Simulation summary

Compound & Method & Remark & Computed band gap E$_{g}$ of the slab [eV] \\
\hline
amorphous SiO2/largely crystalline HfO2 with an oxide layer of 50% Ca and 50% Sr & r²SCAN with HSE06's opening & a learned potential made the glass & 4.787 \\
amorphous SiO$_{2}$/largely crystalline HfO$_{2}$ with a layer of Dy-Cs oxide containing 75% Dy and 25% Cs & r²SCAN with HSE06's opening & a learned potential made the glass; 4f levels left out & 4.810 \\
amorphous SiO$_{2}$/predominantly crystalline HfO$_{2}$ with an oxide layer of 50% calcium and 50% magnesium at 10.9×10¹⁴ cations/cm² & r²SCAN with HSE06's opening & a learned potential made the glass; this method failed its lab check & 4.802 \\
amorphous SiO2/largely crystalline HfO2 with an oxide layer of 50% B and 50% Sc & r²SCAN with HSE06's opening & a learned potential made the glass & 4.979 \\
amorphous SiO$_{2}$/largely crystalline HfO$_{2}$ with a layer of B-Ba oxide containing 75% B and 25% Ba & r²SCAN with HSE06's opening & a learned potential made the glass & 4.933 \\
amorphous SiO2/largely crystalline HfO2 with an oxide layer of 75% Ce and 25% V & r²SCAN with HSE06's opening & a learned potential made the glass & 2.656 \\
amorphous SiO$_{2}$/largely crystalline HfO$_{2}$ with a layer of Pb-Ti oxide containing 50% Pb and 50% Ti & r²SCAN with HSE06's opening & a learned potential made the glass & 4.209 \\
amorphous SiO$_{2}$/predominantly crystalline HfO$_{2}$ with an oxide layer of 50% praseodymium and 50% titanium at 3.6×10¹⁴ cations/cm² & r²SCAN with HSE06's opening & a learned potential made the glass; this method failed its lab check; 4f levels left out & 4.618 \\
amorphous SiO$_{2}$/largely crystalline HfO$_{2}$ with a layer of Sc-Gd oxide containing 75% Sc and 25% Gd & r²SCAN with HSE06's opening & a learned potential made the glass; 4f levels left out & 5.007 \\
amorphous SiO2/largely crystalline HfO2 with an oxide layer of 75% Ti and 25% Pm & r²SCAN with HSE06's opening & a learned potential made the glass; 4f levels left out & 4.306 \\
amorphous SiO2/largely crystalline HfO2 with an oxide layer of 75% Dy and 25% Y & r²SCAN with HSE06's opening & a learned potential made the glass; 4f levels left out & 4.976 \\
amorphous SiO$_{2}$/largely crystalline HfO$_{2}$ with a layer of Mo-Pb oxide containing 75% Mo and 25% Pb & r²SCAN with HSE06's opening & a learned potential made the glass & 3.222 \\
amorphous SiO2/largely crystalline HfO2 with an oxide layer of 50% Ce and 50% Ga & r²SCAN with HSE06's opening & a learned potential made the glass & 2.777 \\
amorphous SiO$_{2}$/largely crystalline HfO$_{2}$ with a layer of Sm-P oxide containing 75% Sm and 25% P & r²SCAN with HSE06's opening & a learned potential made the glass; 4f levels left out & 4.965 \\
amorphous SiO2/largely crystalline HfO2 with an oxide layer of 75% Ga and 25% Nb & r²SCAN with HSE06's opening & a learned potential made the glass & 4.590 \\
amorphous SiO2/largely crystalline HfO2 with an oxide layer of 50% B and 50% P & r²SCAN with HSE06's opening & a learned potential made the glass & 4.830 \\
a-SiO$_{2}$/largely crystalline HfO$_{2}$ with a dipole layer of La oxide dosed at 10.9×10¹⁴ cations cm⁻² & r²SCAN with HSE06's opening & a learned potential made the glass; this method failed its lab check & 4.900 \\
amorphous SiO$_{2}$/largely crystalline HfO$_{2}$ with a layer of Y-Ge oxide containing 75% Y and 25% Ge & r²SCAN with HSE06's opening & a learned potential made the glass & 4.925 \\
amorphous SiO2/largely crystalline HfO2 with an oxide layer of 75% Ti and 25% C & r²SCAN with HSE06's opening & a learned potential made the glass & 4.372 \\
amorphous SiO$_{2}$/largely crystalline HfO$_{2}$ with a layer of Zr-Mg oxide containing 75% Zr and 25% Mg & r²SCAN with HSE06's opening & a learned potential made the glass & 5.007 \\
amorphous SiO2/largely crystalline HfO2 with an oxide layer of 75% Sc and 25% Zr & r²SCAN with HSE06's opening & a learned potential made the glass & 5.068 \\
amorphous SiO$_{2}$/predominantly crystalline HfO$_{2}$ with an oxide layer of 50% barium and 50% lanthanum at 3.6×10¹⁴ cations/cm² & r²SCAN with HSE06's opening & a learned potential made the glass; this method failed its lab check & 4.935 \\
amorphous SiO$_{2}$/largely crystalline HfO$_{2}$ with a layer of C-Lu oxide containing 75% C and 25% Lu & r²SCAN with HSE06's opening & a learned potential made the glass & 4.866 \\
amorphous SiO$_{2}$/largely crystalline HfO$_{2}$ with a layer of Ag-Sn oxide containing 50% Ag and 50% Sn & r²SCAN with HSE06's opening & a learned potential made the glass & 2.722 \\
amorphous SiO2/largely crystalline HfO2 with an oxide layer of 50% Be and 50% P, at 3.6×10¹⁴ cations/cm² & r²SCAN with HSE06's opening & a learned potential made the glass; this method failed its lab check & 4.898 \\
amorphous SiO$_{2}$/largely crystalline HfO$_{2}$ with a layer of Nb-Tm oxide containing 50% Nb and 50% Tm & r²SCAN with HSE06's opening & a learned potential made the glass; 4f levels left out & 4.283 \\
amorphous SiO2/largely crystalline HfO2 with an oxide layer of 50% Ce and 50% Y & r²SCAN with HSE06's opening & a learned potential made the glass & 2.660 \\